Within r2SCAN, TlAgBe2Cl6 (C2/c) is found to have a distance between the nearest beryllium and chlorine atoms of 1.98 angstrom, a distance between the nearest silver and chlorine atoms of 2.69 angstrom and a distance between the nearest thallium and chlorine atoms of 3.19 angstrom.
Sr2Pt2Cd (Immm, no. 71) was studied in r2SCAN, where its dNN(Pt–Pt) equals 2.71 angstrom, its distance between the nearest platinum and cadmium atoms equals 2.80 angstrom and its distance between the nearest strontium and platinum atoms equals 3.19 angstrom.
Ti2MnIr2CuGa2 (P-4m2, no. 115) was studied in r2SCAN, where its distance between the nearest titanium and copper atoms equals 2.62 angstrom, its distance between the nearest titanium and iridium atoms equals 2.62 angstrom, its distance between the nearest iridium and gallium atoms equals 2.63 angstrom and its distance between the nearest manganese and gallium atoms equals 2.67 angstrom.
C15H8OCl4 (P1, no. 1) was studied in r2SCAN+rVV10, where its distance between the nearest carbon and hydrogen atoms equals 1.08 angstrom, its distance between the nearest carbon and oxygen atoms equals 1.23 angstrom, its dNN(C–C) equals 1.35 angstrom and its distance between the nearest carbon and chlorine atoms equals 1.72 angstrom.